Calculated properties

Calculations on Cu2 I6 Te1 (R-3) with rVV10 yield an elastic constant C44 of 5.52 GPa, a highest zone-centre vibration of the computed cell of 173.6 cm⁻¹ and a Poisson's ratio (Hill average) of 0.312.
Calculations on intermetallic VNbMo4 (P-3m1) with DFT-PBEsol yield an elastic constant C44 of 119.5 GPa, a Poisson's ratio (Hill average) of 0.320, a longitudinal speed of sound in a polycrystal of 6.357 km/s, a transverse speed of sound in a polycrystal of 3.271 km/s and an elastic Debye temperature of 439.9 K.
Calculations on intermetallic SrPdZn4 (P-6m2) with PET-OMat-S (machine-learned potential) yield an elastic constant C44 of 29.79 GPa, a Poisson's ratio (Hill average) of 0.308, a longitudinal speed of sound in a polycrystal of 3.934 km/s, a transverse speed of sound in a polycrystal of 2.074 km/s and an elastic Debye temperature of 258.5 K.
With MACE-MPA-0 (machine-learned potential), we obtain for Ge2 Ni3 Ru3 Si1 (P-62m) an elastic constant C44 of 110.6 GPa, a Poisson's ratio (Hill average) of 0.329, a longitudinal speed of sound in a polycrystal of 5.711 km/s, a transverse speed of sound in a polycrystal of 2.881 km/s and an elastic Debye temperature of 411.9 K.
Calculations on KIrS2 (R3m) with PET-OMAD-S+D3(BJ) (machine-learned potential) yield an elastic constant C44 of 38.68 GPa, a Poisson's ratio (Hill average) of 0.283, a longitudinal speed of sound in a polycrystal of 4.626 km/s, a transverse speed of sound in a polycrystal of 2.545 km/s and an elastic Debye temperature of 316.9 K.
Calculations on C2 Si2 V3 W1 (P3m1) with PET-OMat-S (machine-learned potential) yield an elastic constant C44 of 162.5 GPa, a Poisson's ratio (Hill average) of 0.261, a longitudinal speed of sound in a polycrystal of 7.056 km/s, a transverse speed of sound in a polycrystal of 4.011 km/s and an elastic Debye temperature of 583.5 K.
Calculations on AuRhO2 (gold rhodium oxide) (P63/mmc) with MACE-MPA-0 (machine-learned potential) yield an elastic constant C44 of 38.82 GPa, a Poisson's ratio (Hill average) of 0.356, a longitudinal speed of sound in a polycrystal of 4.376 km/s, a transverse speed of sound in a polycrystal of 2.070 km/s and an elastic Debye temperature of 294.2 K.
With MACE-MPA-0 (machine-learned potential), we obtain for intermetallic Rb2KAu3Bi2 (R-3m) an elastic constant C44 of 3.61 GPa, a Poisson's ratio (Hill average) of 0.402, a longitudinal speed of sound in a polycrystal of 1.760 km/s, a transverse speed of sound in a polycrystal of 0.713 km/s and an elastic Debye temperature of 73.57 K.
Calculations on intermetallic La2CoGa (R3m) with PET-OMat-S (machine-learned potential) yield an elastic constant C44 of 15.25 GPa, a Poisson's ratio (Hill average) of 0.369, a longitudinal speed of sound in a polycrystal of 2.350 km/s, a transverse speed of sound in a polycrystal of 1.069 km/s and an elastic Debye temperature of 121.2 K.
With PET-MAD-S 1.6 (machine-learned potential), we obtain for LaGa6Si (P4/mmm) an elastic constant C44 of 39.89 GPa, a Poisson's ratio (Hill average) of 0.332, a longitudinal speed of sound in a polycrystal of 4.187 km/s, a transverse speed of sound in a polycrystal of 2.100 km/s and an elastic Debye temperature of 260.5 K.
With MACE-MPA-0 (machine-learned potential), we obtain for ZrCo2P2 (zirconium cobalt phosphide) (I4/mmm) an elastic constant C44 of 77.16 GPa, a Poisson's ratio (Hill average) of 0.326, a longitudinal speed of sound in a polycrystal of 6.557 km/s, a transverse speed of sound in a polycrystal of 3.334 km/s and an elastic Debye temperature of 477.2 K.
With PET-OMat-S (machine-learned potential), we obtain for Al2 As4 Be1 Si1 (I-42m) an elastic constant C44 of 59.40 GPa, a Poisson's ratio (Hill average) of 0.227, a longitudinal speed of sound in a polycrystal of 5.931 km/s, a transverse speed of sound in a polycrystal of 3.527 km/s and an elastic Debye temperature of 418.3 K.
Calculations on CsNbS2 (cesium niobium sulfide) (P-6m2) with DFT-PBEsol yield an elastic constant C44 of 40.65 GPa, a Poisson's ratio (Hill average) of 0.240, a longitudinal speed of sound in a polycrystal of 4.998 km/s, a transverse speed of sound in a polycrystal of 2.922 km/s and an elastic Debye temperature of 346.4 K.
Calculations on ZrRu4Si3 (P4/mmm) with MACE-MPA-0 (machine-learned potential) yield an elastic constant C44 of 95.68 GPa, a Poisson's ratio (Hill average) of 0.321, a longitudinal speed of sound in a polycrystal of 6.928 km/s, a transverse speed of sound in a polycrystal of 3.560 km/s and an elastic Debye temperature of 495.0 K.
Calculations on Ni3Sb (nickel antimonide) (I4/mmm) with PET-OMat-S (machine-learned potential) yield an elastic constant C44 of 60.54 GPa, a Poisson's ratio (Hill average) of 0.377, a longitudinal speed of sound in a polycrystal of 4.829 km/s, a transverse speed of sound in a polycrystal of 2.147 km/s and an elastic Debye temperature of 307.7 K.
Calculations on intermetallic WNi4 (I4/mmm) with MACE-MPA-0 (machine-learned potential) yield an elastic constant C44 of 135.2 GPa, a Poisson's ratio (Hill average) of 0.355, a longitudinal speed of sound in a polycrystal of 5.067 km/s, a transverse speed of sound in a polycrystal of 2.401 km/s and an elastic Debye temperature of 352.4 K.
Calculations on intermetallic Sc3Ni2Zn (P4/mmm) with PET-OMat-S (machine-learned potential) yield an elastic constant C44 of 47.61 GPa, a Poisson's ratio (Hill average) of 0.308, a longitudinal speed of sound in a polycrystal of 5.264 km/s, a transverse speed of sound in a polycrystal of 2.773 km/s and an elastic Debye temperature of 360.6 K.
With MACE-MPA-0 (machine-learned potential), we obtain for BaBe2As2 (I4/mmm) an elastic constant C44 of 33.69 GPa, a Poisson's ratio (Hill average) of 0.300, a longitudinal speed of sound in a polycrystal of 4.793 km/s, a transverse speed of sound in a polycrystal of 2.564 km/s and an elastic Debye temperature of 312.1 K.
With DFT-PBEsol, we obtain for Cd7 S4 Te3 (R3m) an elastic constant C44 of 12.93 GPa, a Poisson's ratio (Hill average) of 0.361, a longitudinal speed of sound in a polycrystal of 3.602 km/s, a transverse speed of sound in a polycrystal of 1.682 km/s and an elastic Debye temperature of 184.6 K.
Calculations on intermetallic LiYPtSn (F-43m) with DFT-PBEsol yield an elastic constant C44 of 75.52 GPa, a Poisson's ratio (Hill average) of 0.270, a longitudinal speed of sound in a polycrystal of 4.422 km/s, a transverse speed of sound in a polycrystal of 2.483 km/s and an elastic Debye temperature of 312.0 K.
With PET-OMat-S (machine-learned potential), we obtain for SnPt3Ge2 (tin platinum germanide) (P6/mmm) (remark: doubtful: it relaxed to a cell whose proportions differ from the given one's by over 8%) an elastic constant C44 of 31.24 GPa and a Poisson's ratio (Hill average) of 0.444.
With DFT-PBEsol, we obtain for intermetallic Mg4PtCu (I422) an elastic constant C44 of 35.07 GPa, a Drude plasma energy (mean over directions) of 6.032 eV, a Drude plasma energy (in the basal plane) of 6.501 eV, a Drude plasma energy (along c) of 4.963 eV, a resistivity times mean free path, ρλ (mean over directions) of 12.30 10⁻¹⁶ Ω m² and a resistivity times mean free path, ρλ (in the basal plane) of 10.81 10⁻¹⁶ Ω m².
Calculations on Cs2CdGeS4 (I-4) with MACE-MPA-0 (machine-learned potential) yield an elastic constant C44 of 9.57 GPa, a Poisson's ratio (Hill average) of 0.331, a longitudinal speed of sound in a polycrystal of 3.003 km/s, a transverse speed of sound in a polycrystal of 1.510 km/s and an elastic Debye temperature of 159.2 K.
Calculations on As1 Ca1 S1 Y1 (R3m) with DFT-PBEsol yield an elastic constant C44 of 53.21 GPa, a Poisson's ratio (Hill average) of 0.221, a longitudinal speed of sound in a polycrystal of 5.504 km/s, a transverse speed of sound in a polycrystal of 3.295 km/s, an elastic Debye temperature of 379.7 K and a hole mass (harmonic mean over directions) of 0.359 m_e.
Calculations on C2 Hf3 N2 Ti1 (P-6m2) with SevenNet-l3i5 (machine-learned potential) yield an elastic constant C44 of 89.43 GPa, a Poisson's ratio (Hill average) of 0.282, a longitudinal speed of sound in a polycrystal of 5.795 km/s, a transverse speed of sound in a polycrystal of 3.191 km/s and an elastic Debye temperature of 465.7 K.
With DFT-PBEsol, we obtain for La2Y2Ge2O (I4/mmm) an elastic constant C44 of 26.48 GPa, a Poisson's ratio (Hill average) of 0.279, a longitudinal speed of sound in a polycrystal of 4.690 km/s, a transverse speed of sound in a polycrystal of 2.596 km/s and an elastic Debye temperature of 300.2 K.
With MACE-MPA-0 (machine-learned potential), we obtain for CsNaMg2As2 (cesium sodium magnesium arsenide) (P4mm) an elastic constant C44 of 8.57 GPa, a Poisson's ratio (Hill average) of 0.246, a longitudinal speed of sound in a polycrystal of 3.402 km/s, a transverse speed of sound in a polycrystal of 1.975 km/s and an elastic Debye temperature of 208.9 K.
Calculations on C1 N1 Nb4 P2 (P-3m1) with PET-OMat-S (machine-learned potential) yield an elastic constant C44 of 149.2 GPa, a Poisson's ratio (Hill average) of 0.303, a longitudinal speed of sound in a polycrystal of 6.853 km/s, a transverse speed of sound in a polycrystal of 3.643 km/s and an elastic Debye temperature of 505.8 K.
Calculations on Cs3Ag3Sb2 (cesium silver antimonide) (R-3m) with PET-OMAD-S (machine-learned potential) yield an elastic constant C44 of 8.56 GPa, a Poisson's ratio (Hill average) of 0.336, a longitudinal speed of sound in a polycrystal of 2.178 km/s, a transverse speed of sound in a polycrystal of 1.084 km/s and an elastic Debye temperature of 110.1 K.
With PET-OMat-S (machine-learned potential), we obtain for YCo2P2 (yttrium cobalt phosphide) (I4/mmm) an elastic constant C44 of 108.3 GPa, a Poisson's ratio (Hill average) of 0.238, a longitudinal speed of sound in a polycrystal of 6.582 km/s, a transverse speed of sound in a polycrystal of 3.860 km/s and an elastic Debye temperature of 530.8 K.
With PET-OMat-S (machine-learned potential), we obtain for intermetallic Zn4Cu2Ga (I4/mmm) an elastic constant C44 of 49.09 GPa and a Poisson's ratio (Hill average) of 0.382.
Calculations on Cu1 In2 Sb1 Se2 (I-4m2) with PET-OMat-S+D3(BJ) (machine-learned potential) yield an elastic constant C44 of 26.84 GPa, a Poisson's ratio (Hill average) of 0.336, a longitudinal speed of sound in a polycrystal of 3.642 km/s, a transverse speed of sound in a polycrystal of 1.810 km/s and an elastic Debye temperature of 199.9 K.